First-principles data

crystal & space group & method & directional harmonic mean hole mass ⟨1/m_h*⟩⁻¹ [m_0] \\
\hline
Al₃P₂As & Imm2 & PBEsol & 0.301 \\